DFT results

[r2SCAN+rVV10] Ti5In2As [Fmmm]: near-Fermi-level density of states (DOS, window half-width ≈ 0.4 eV) = 0.768 states/eV per atom
[WC] Rb3KC4O4 [Amm2, orthorhombic] (remark: doubtful: it includes the strain energy of another functional's geometry): energy of mixing ΔE_mix (reference states: KCO and RbCO, both in space group I4/mmm) = 4.258 meV per atom
[PBEsol] CaPtSiGe2 [I4mm]: ΔH_f = -0.64 eV atom⁻¹
[r2SCAN] MgNi6As4 [P-6m2, hexagonal]: lattice constant a = 6.892 Å, lattice parameter c = 3.561 Å, crystal density = 7.664 g/cm3, mean distance to the closest neighbouring atom = 2.387 Å, mean nearest-neighbour (NN) distance of arsenic for a coordination number of 6 = 2.395 Å
[MGGAC] RuCuZn2, (110) thin film, roughly 8 angstroms thick: near-Fermi-level density of states (DOS, window half-width ≈ 0.2 eV) = 0.467 states/eV per atom
[HSE06] Zr2Ta2WC5 [C2/m, monoclinic], (100) facet, d_slab = 18.4 Å: WF = 4.20 eV
[r2SCAN] Cd4HgZnTe6 [Cm], neutral Te vacancy (site 4 of 6), 36-atom cell: average outward displacement of the defect's nearest neighbors = -0.099 Å, greatest distance moved by any host atom = 0.926 Å
[r2SCAN+rVV10] W4Ag [I4/m], Cu substituting for Ag, 1 in 5: energy of substitution = -0.77 eV